Computed values

Zr2MoC2 (P-6m2, hexagonal) by HSE12 => electronic density of states near the Fermi level (within about 0.2 eV) 0.258 states/eV per atom
HfRhPdZn (I-4m2, tetragonal) by GGA-PBEsol => electronic density of states near the Fermi level (within about 0.2 eV) 0.318 states/eV per atom, average v_F 6.424 10⁵ m/s
Re2S2SeTe, nanosheet by WC => electronic density of states near the Fermi level (within about 0.2 eV) 0.328 states/eV per atom
Ca4SiGe3 (Cm, monoclinic) by GGA-PBEsol => electronic density of states near the Fermi level (within about 0.2 eV) 0.475 states/eV per atom, Hill shear modulus 37.60 GPa, Hill Young's modulus E_H 91.04 GPa, Poisson's ratio ν_H in the Hill approximation 0.210, polycrystalline longitudinal sound velocity 5.373 km/s, transverse sound velocity v_t of the polycrystalline aggregate 3.254 km/s
YFeB (P4/nmm, tetragonal), +2% biaxial strain in the (001) plane by DFT-LDA => electronic density of states near the Fermi level (within about 0.2 eV) 1.059 states/eV per atom, E_strained − E_unstrained 4.730 meV/atom, average in-plane stress (σ_xx + σ_yy)/2 (tensile > 0) 2.907 GPa
WMoIr2Co4 (Amm2) by mBEEF => electronic density of states near the Fermi level (within about 0.2 eV) 0.496 states/eV per atom, spin polarization ratio near the Fermi energy 9.97 %, highest spin magnetic moment among all atomic sites 1.281 μ_B
Ti4AgAl5 (P4/mmm, tetragonal) by r2SCAN meta-GGA => electronic density of states near the Fermi level (within about 0.2 eV) 0.650 states/eV per atom
WNi3 (P63/mmc, hexagonal) by GGA-PBEsol => electronic density of states near the Fermi level (within about 0.2 eV) 0.966 states/eV per atom, Hill shear modulus 104.8 GPa, Hill Young's modulus E_H 277.9 GPa, c11 431.5 GPa, c12 225.5 GPa, c13 151.9 GPa
Mg4PbP2Sb2 (P4/mmm, tetragonal) by GGA-PBEsol (remark: doubtful: the average over energy may be far from the value at the Fermi level itself, and can even change the other way) => electronic density of states near the Fermi level (within about 0.2 eV) 0.602 states/eV per atom
Sn3InN (Pm-3m, cubic) by DFT-LDA => electronic density of states near the Fermi level (within about 0.2 eV) 0.529 states/eV per atom
WMoRuNi (Pmm2, orthorhombic) by DFT-LDA => electronic density of states near the Fermi level (within about 0.2 eV) 0.962 states/eV per atom, average v_F 3.447 10⁵ m/s
CaScMg4Cu4 (P-1, triclinic) by r2SCAN meta-GGA => electronic density of states near the Fermi level (within about 0.2 eV) 0.531 states/eV per atom
ZrAgAl (Imma) by AM05 => electronic density of states near the Fermi level (within about 0.2 eV) 1.192 states/eV per atom
La2FeRhGe4 (Amm2, orthorhombic), +1.5% biaxial strain in the (010) plane by LAK (remark: doubtful: the average over energy may be far from the value at the Fermi level itself, and can even change the other way) => electronic density of states near the Fermi level (within about 0.2 eV) 0.386 states/eV per atom
CoCN2 (P63/mmc, hexagonal) by r2SCAN meta-GGA => electronic density of states near the Fermi level (within about 0.2 eV) 0.337 states/eV per atom, Hill shear modulus 74.87 GPa, Hill Young's modulus E_H 197.0 GPa, c11 233.9 GPa, c12 84.55 GPa, c13 138.0 GPa
Ni2In3 (P-3m1), +1.5% uniaxial strain along [11-20] by WC => electronic density of states near the Fermi level (within about 0.2 eV) 0.346 states/eV per atom
MgScRhPt (F-43m, cubic) by HSE06 hybrid DFT => electronic density of states near the Fermi level (within about 0.2 eV) 0.338 states/eV per atom, average v_F 4.373 10⁵ m/s, Hill shear modulus 43.02 GPa, Hill Young's modulus E_H 117.3 GPa, c11 167.4 GPa, c12 130.2 GPa
BaTaP2 (R-3m, rhombohedral) by OFR2 => electronic density of states near the Fermi level (within about 0.2 eV) 0.560 states/eV per atom, average v_F 4.208 10⁵ m/s
BaAuP (P-6m2, hexagonal), +1% uniaxial strain along [0001] by HLE17 => electronic density of states near the Fermi level (within about 0.2 eV) 0.032 states/eV per atom
Rh3Ni (R-3m, rhombohedral) by DFT-LDA => electronic density of states near the Fermi level (within about 0.2 eV) 1.519 states/eV per atom, average v_F 3.757 10⁵ m/s, spin polarization ratio near the Fermi energy -11.26 %, highest spin magnetic moment among all atomic sites 0.386 μ_B
Cs2NaZnF6 (Fm-3m), +1% biaxial strain in the (111) plane by r2SCAN meta-GGA (remark: doubtful: the average over energy may be far from the value at the Fermi level itself, and can even change the other way) => electronic density of states near the Fermi level (within about 0.2 eV) 0.912 states/eV per atom
1T-SiTe2 (P-3m1, trigonal) by BEEF-vdW => electronic density of states near the Fermi level (within about 0.2 eV) 0.486 states/eV per atom, average v_F 5.030 10⁵ m/s
Fe3Mn (P2/m, monoclinic) by PBEsol+SOC => electronic density of states near the Fermi level (within about 0.2 eV) 1.082 states/eV per atom, highest spin magnetic moment among all atomic sites 2.119 μ_B, maximum absolute m_orb over all atomic sites 0.046 μ_B
Ca4N4ClF (C2, monoclinic) by SCAN+rVV10 => electronic density of states near the Fermi level (within about 0.2 eV) 0.305 states/eV per atom